Within r2SCAN+U, FeIrO4 (P2/c) is found to have a calculated band gap of 0.00 eV.

Tl3Sc3USe8 (R-3m) was studied in r2SCAN+rVV10, where its formation energy equals -1.46 eV per atom.

C40H24N6O8Zn2 (P-1) was studied in r2SCAN+rVV10, where its field gradient Vzz (Zn) equals -5.85 ×10²¹ V/m², its field gradient's asymmetry (Zn) equals 0.64, its quadrupole coupling size (Zn) equals 17.3 MHz and its highest NQR line (Zn) equals 4.85 MHz.

La2NiPt3Sb4 (P-4m2) was studied in r2SCAN, where its density equals 10.4 g/cm³.

Within r2SCAN, In2Ga8Al (P4/mmm) is found to have a states at the Fermi level per eV per atom of its element (In 5s) of 0.13, a states at the Fermi level per eV per atom of its element (In 5p) of 0.30, a states at the Fermi level per eV per atom of its element (Ga 4s) of 0.079, a states at the Fermi level per eV per atom of its element (Ga 4p) of 0.31 and a states at the Fermi level per eV per atom of its element (Al 3p) of 0.22.

Within r2SCAN+U, MgTi3V5O16 (P1) is found to have a magnetic moment of 0.28 μB per atom.

Within r2SCAN, LaAu2Al3 (C2/m) is found to have a states at the Fermi level per eV per atom of its element (La 5d) of 0.67, a states at the Fermi level per eV per atom of its element (La 4f) of 0.071, a states at the Fermi level per eV per atom of its element (Au 5d) of 0.069 and a states at the Fermi level per eV per atom of its element (Al 3p) of 0.25.

Within r2SCAN+rVV10, SrPS4 (P-1) is found to have an electron effective mass of 2.60 electron masses.

TlCaTeBr (R3m) was studied in r2SCAN shifted to the HSE06 gap + spin-orbit coupling, where its refractive index at long wavelengths equals 2.44, its electronic permittivity equals 5.97, its refractive index at 589 nm equals 2.69, its birefringence at long wavelengths equals 0.013, its birefringence at 589 nm equals 0.016 and its onset of direct absorption at 1 per μm equals 2.80 eV.

Within r2SCAN, ScZr2Ru5B2 (P4/mbm) is found to have a mean Bader charge (Sc) of 1.45 e, a mean Bader charge (Zr) of 1.67 e, a mean Bader charge (Ru) of -0.83 e and a mean Bader charge (B) of -0.33 e.

TlPuV2O8 (C2/m) was studied in r2SCAN shifted to the HSE06 gap, where its refractive index at long wavelengths equals 2.04, its electronic permittivity equals 4.14, its refractive index at 589 nm equals 2.13, its birefringence at long wavelengths equals 0.070, its birefringence at 589 nm equals 0.059 and its onset of direct absorption at 1 per μm equals 2.77 eV.

Within r2SCAN, the 237Np Mössbauer spectrum of Cs2NpBr6 (Fm-3m) is found to have an isomer shift against NpAl2 (Np) of -3 mm/s.

Within r2SCAN, Hf3Sn (I4/mmm) is found to have a volume of 21.8 Å³ per atom.

Within r2SCAN, La2ScZrP4 (P2/m) is found to have an elastic constant (C11) of 167 GPa, an elastic constant (C12) of 49.6 GPa, an elastic constant (C13) of 67.0 GPa, an elastic constant (C22) of 167 GPa, an elastic constant (C23) of 66.7 GPa and an elastic constant (C33) of 167 GPa.

Within r2SCAN, BaMg3Sn2 (C2/m) is found to have a bulk modulus of 38 GPa.

Gd6CrSi2S14 (P1) was studied in HSE06, where its calculated band gap equals 1.65 eV.